Calculated properties

atomic N adsorbed on Ru(0001) precovered with 5.9 Cl per nm², 1.02 nm² cell
functional: rev-vdW-DF2
net Bader charge on the adsorbate: -0.83 e
work function change on adsorption: 0.14 eV
highest harmonic wavenumber of the adsorbate: 569 cm-1

gas-phase oxidative addition of H2S to Ru(dmbd)(CO)2 to give RuH(dmbd)(SH)(CO)2, dmbd: 2,3-dimethylbutadiene
functional: ωB97M-V//ωB97X-D3(BJ)
remark: this method missed its lab check on transition metals' reaction enthalpies; a species has a lower, rearranged form; the path may end in a higher isomer of the product
reaction enthalpy at 298 K: -81.9 kJ/mol
Gibbs energy of reaction at 100 °C and 1 bar: -21.9 kJ/mol
Gibbs energy of reaction at 200 °C and 1 bar: -6.0 kJ/mol
Gibbs energy of reaction at 300 °C and 1 bar: 9.7 kJ/mol
Gibbs energy of reaction at 400 °C and 1 bar: 25.2 kJ/mol

amorphous Si3N4 (NH2: 4.3 nm⁻², NH: 4.3 nm⁻²), C atom (bonded to 3 H and N; C-N 1.46 Å) of intact adsorbed Zr(NMe2)4, coverage 0.86 per nm²
functional: PBEsol ΔSCF on r²SCAN+rVV10 geometries
remark: not checked against measurements; one small patch, and a learned potential made the glass; the surface is metastable, as it has a lower form; partly dissociated, with a bond stretched by over 18%; a bond of the surface opens
core-level C 1s binding-energy shift (relative to C bonded to 3 H and N in gaseous Zr(NMe2)4, a mean over 8 such atoms): -1.83 eV

a-In–Ga–Zn–O with cation ratio In:Ga:Zn = 2:1:2, O atom (bonded to 3 In and 1 Zn; 3.01 Å from the defect) at an O vacancy with one H 2.9 Å away (charge -1; as H on metal; the missing O was bonded to 2 Ga and 1 Zn; the metals nearest to the vacant site are In at 2.1 Å, In at 2.1 Å, Zn at 2.2 Å, Zn at 3.3 Å and Ga at 3.4 Å)
functional: HSE06 on r²SCAN geometries
remark: such values missed their lab check; a learned potential made the glass; it may ionize in a larger cell; metals trap two of the electrons, and in HSE06 such forms are almost never as stable as charge +1; includes a lasting rearrangement of the glass; the sign means little, as η is near 1
quadrupole coupling C_Q of ¹⁷O: 2.02 MHz

amorphous ternary oxide containing gallium and zinc in a mole ratio of 1 to 2, O atom (bonded to 1 Ga and 3 Zn; 2.63 Å from the defect) at an O vacancy (charge 0; the missing O was bonded to 1 Ga and 3 Zn; nearest metals Zn at 1.6 Å, Zn at 1.7 Å, Ga at 1.8 Å, Zn at 2.3 Å and Zn at 3.5 Å)
functional: r²SCAN
remark: such values missed their lab check; a learned potential made the glass
quadrupole coupling C_Q of ¹⁷O: 1.77 MHz
field-gradient asymmetry η: 0.75

monoclinic hafnium dioxide, tungsten–tin defect pair (W_Hf–Sn_Hf), charge +2, atom: O with 1 W at 2.04 Å, 1 Sn at 2.09 Å and 1 Hf at 2.14 Å, 2.0 Å from the defect
functional: PBEsol ΔSCF on r²SCAN geometries
remark: such values missed their lab check
core-level O 1s binding-energy shift (relative to the same site in the perfect crystal): 0.88 eV
core-level O 1s binding-energy shift (relative to the mean over O's sites in the perfect crystal): 0.64 eV

intermediate of the gas-phase ligand exchange Ni(acac)2 + AlH(CH3)2 → NiH(acac) + Al(acac)(CH3)2, triplet, with both the old and the new bonds; acac: acetylacetonate
functional: ωB97X-D3(BJ)
remark: a ground state's spin is unsure
entropy at 298 K and 1 bar relative to the separated reactants: -189.6 J/(mol K)

fully NH-covered TiN(111), with NH on the N sites that continue the bulk lattice, C atom (bonded to 3 H and C; one of 3 alike) of intact adsorbed AlEt3, coverage 1.08 per nm²
functional: r²SCAN ΔSCF on r²SCAN+rVV10 geometries
remark: not checked against measurements; an idealized termination; the hole is probably overscreened in this small cell
core-level C 1s binding-energy shift (relative to C bonded to 3 H and C in gaseous AlEt3, after adding the adsorbate-free surface's work function): -2.87 eV
final-state (screening) part of the C 1s shift (relative to C bonded to 3 H and C in gaseous AlEt3, after adding the adsorbate-free surface's work function): -1.45 eV

bare (10-10) surface of GaN, band of the symmetric C-H stretch of CH3 bonded to N (2 modes per cell) at the reacting site after the step SiMe3(NMe2) → SiMe3* + NMe2*, 1.0 nm² cell
functional: r²SCAN+rVV10
remark: not checked against measurements; the product may have lower forms
infrared intensity (per cell, field normal to the surface): 19 km/mol

bare Al(111) surface, surface Al atom (bonded to 9 Al, and to Si of the adsorbate; 0.2 Å above the adsorbate-free surface's top heavy atom) beside intact adsorbed SiHCl3, coverage 0.91 per nm²
functional: PBEsol ΔSCF on r²SCAN+rVV10 geometries
remark: its lab check passed, but had no case like this; partly dissociated, with a bond stretched by over 18%; at best metastable, as a reacted form is lower
core-level Al 2p3/2 binding energy (from the Fermi level, calibrated to one measured line): 72.64 eV
core-level Al 2p3/2 binding-energy shift (relative to the substrate's own line): 0.00 eV

gaseous GaF(OH), name: fluoro(hydroxo)gallium
functional: binary-encounter-Bethe (BEB) theory on G0W0 levels//ωB97X-D3(BJ)
remark: this method missed its lab check
peak total electron-impact ionization cross section: 6.31 Å²

indium(III) phosphide (F-43m, No. 216), ordered alloy with Sb substituting for 1 of 8 P atoms, neutral In8P7Sb cell of symmetry F-43m, in shear on (111) along [11-2], other stresses relaxed
functional: r²SCAN
shortest In-Sb distance (among the unstrained crystal's neighbours, at the highest stress): 2.74 Å
longest In-Sb distance (among the unstrained crystal's neighbours, at the highest stress): 2.81 Å
shortest In-P distance (among the unstrained crystal's neighbours, at the highest stress): 2.54 Å
longest In-P distance (among the unstrained crystal's neighbours, at the highest stress): 2.66 Å

metathesis reaction TaH2Cl3 + BH3 → TaH3Cl2 + BH2Cl in the gas phase
functional: CCSD(T)//ωB97X-D3(BJ)
remark: not checked against measurements
reaction enthalpy at 298 K: 49.0 kJ/mol

amorphous In-Zn oxide (In:Zn = 2:1), O atom (bonded to 3 In and 1 Zn at 1.94 to 2.50 Å), defect-free, quenched sample 7
functional: r²SCAN with semicore states
remark: such values missed their lab check; a learned potential made the glass
quadrupole coupling C_Q of ¹⁷O: -2.36 MHz

a-In–Ga–Zn–O with cation ratio In:Ga:Zn = 3:1:2, metal with a share of the trapped electrons at an O vacancy holding one H (charge -1; with two electrons trapped on metals)
functional: r²SCAN ΔSCF
remark: not checked against measurements; a learned potential made the glass; without the cell's charged background, about 0.2 eV higher per unit of positive charge; most sites may ionize in a larger cell; some sites aren't minima in HSE06; most sites are probably less stable than at charge +1
core-level Ga 2p binding-energy shift (relative to its element's mean in the defect-free film, mean over 6 sites where that is Ga): -0.56 eV
core-level Ga 2p binding-energy shift (relative to its element's mean in the defect-free film, lowest of 6 sites where that is Ga): -0.80 eV
core-level Ga 2p binding-energy shift (relative to its element's mean in the defect-free film, highest of 6 sites where that is Ga): -0.35 eV

amorphous ternary oxide containing indium and zinc in a mole ratio of 5 to 1, In atom (bonded to 6 O; 2.99 Å from the defect) at interstitial H (charge -1; as a hydroxyl; nearest metals Zn at 2.4 Å, In at 2.6 Å, In at 2.9 Å, In at 3.0 Å and In at 3.0 Å)
functional: LAK on r²SCAN geometries
remark: such values missed their lab check, which had only other elements; a learned potential made the glass; the structure isn't a minimum in HSE06; it may ionize in a larger cell; metals trap two of the electrons, and in HSE06 such forms are almost never as stable as charge +1; includes a lasting rearrangement of the glass
quadrupole coupling C_Q of ¹¹⁵In: -129 MHz

Si3H8* + Br* → SiH3SiH2SiH2* + HBr* on Mo3Si(110) (Si termination, precovered with 7.4 Br per nm²), 1.35 nm² cell
functional: r²SCAN+rVV10//rev-vdW-DF2
remark: the same calculation in rev-vdW-DF2 missed its lab check on clean surfaces' barriers; it may split as it lands; the barrier may be too high, as the path starts above the reactants' lowest state; the layer rearranges into a higher form than its reference, and a lower one may exist
activation barrier from the separately adsorbed reactants: 2.38 eV

the product complex of the gas-phase silylation Ga(CH3)3 + Si2Cl6 → Ga(SiCl3)(CH3)2 + SiCl3CH3, singlet
functional: r²SCAN-D4//ωB97X-D3(BJ)
remark: not checked against measurements
enthalpy at 298 K relative to the separated reactants: -87.6 kJ/mol

aqueous cleavage of the Sn-O bond of Sn(CH3)2(OH)-OSn(OH)2CH3 (a cluster model of a tin-oxo resist) by H2O2 (keeping its O-O bond), 3 further explicit waters, etchant at 1 mol/L, a path on which the metal first binds the new group
functional: LC-ωPBE-D3(BJ)/SMD//B3LYP-D4
remark: this method missed its lab check; no saddle was found, so a constrained structure stands in for it; includes the metal's uptake of water; the metal may hold too few waters; forms with a further bridge, which can be much lower, were left out
Gibbs energy of the second transition state relative to the separated reactants (Sn-O breaks, 25 °C): 13.9 kJ/mol

IrSi (Pnma), MnP-type structure, axes b < a < c, in tension along [100], other stresses relaxed
functional: r²SCAN
stiffness of the softest long-wavelength acoustic wave (at 5.6% tensile strain): 32.9 GPa

antipolar o-ZrO2 (210) film (Pbca, freestanding, 12 cation layers thick), indexed on a 10.1 × 5.3 × 5.1 Å cell, bare
functional: r²SCAN on r²SCAN+rVV10 geometries
remark: not checked against measurements
surface energy (mean of both faces): 1.6 J/m2
energy relative to the bulk monoclinic (P21/c) phase: 354.8 meV per cation
energy of the crystal that it was cut from relative to the bulk monoclinic (P21/c) phase: 39.8 meV per cation
magnitude of the difference between its faces' vacuum levels: 0.00 eV

F-Si(100) surface (2×1, 1 F on each dimer atom), etch step F2(g) → F (on a further Si) + F (on the site's own Si), with the surface's Si-Si (the named bond) parted (the first reaction of F2 near the Si-Si back bond of (*O)(*Si)(*SiF)SiF; O inserted in one of its back bonds), 1.18 nm² cell
functional: HSE06-D3(BJ)//r²SCAN+rVV10
remark: not checked against measurements
adsorption energy before reaction (negative if bound): -0.03 eV
reaction energy (from the separated reactants to the product): -6.05 eV

a-In–Ga–Zn–O with cation ratio In:Ga:Zn = 2:3:1, Zn atom (neighbours O at 2.02, 2.06, 2.08 and 2.18 Å; H at 1.69 Å; nearest metal In at 3.21 Å; 1.69 Å from the defect) at an O vacancy holding one H (charge -1; as H on metal; the missing O was bonded to 1 In, 1 Ga and 1 Zn; nearest metals In at 1.8 Å, Zn at 2.1 Å, Ga at 2.3 Å, In at 3.2 Å and In at 3.3 Å)
functional: r²SCAN
remark: such values missed their lab check; a learned potential made the glass; it may ionize in a larger cell; metals trap two of the electrons, and in HSE06 such forms are almost never as stable as charge +1; includes a lasting rearrangement of the glass; the sign means little, as η is near 1
quadrupole coupling C_Q of ⁶⁷Zn: 17.4 MHz
field-gradient asymmetry η: 0.97

ZnInGaO4 (R3m), Gd on Zn's site, ordered model, charge +1, no free-carrier scattering, 1e20 defects/cm³, averaged over directions
functional: PBEsol (partly with r²SCAN force constants) + T-matrix and Boltzmann transport
remark: the same calculation in r2SCAN missed its lab check on dopants that give free carriers; the real, disordered material conducts heat much less well
lattice thermal conductivity at 300 K (with only the defect's mass change): 18.8 W/(m K)